1. single O2 molecule on free-standing monolayer hexagonal BN with a ten-atom hole made of two fused rings, each of the 8 atoms at its rim capped by one H, penetration transition state, optimized defect has two distinct faces, one denoted upper: r2SCAN+rVV10 (remark: the molecule can also react with the sheet) height of its centre of mass above the sheet's mid-plane -0.17 Å, lateral offset d∥ of the centre of mass relative to the defect centre 0.15 angstrom, acute angle of the molecular axis to the layer normal 19 degrees, Bader net charge Q_mol on the molecule -0.03 e, shortest O(molecule)–H(sheet) distance 2.39 angstrom, O-O bond distance in the molecule 1.225 angstrom